First-principles data

Task: estimate the G₀W₀@HSE06 result for Tl2NiMnO6 (space group R3) (start: HSE06).
Answer: bandgap from single-shot GW on top of HSE06 2.03 eV, minimum spin-conserving direct band gap (HSE06+G0W0) 2.50 eV, spin splitting of the conduction band edge (HSE06+G0W0) 0.06 eV and VBM spin splitting (G0W0, HSE06 starting point) 0.16 eV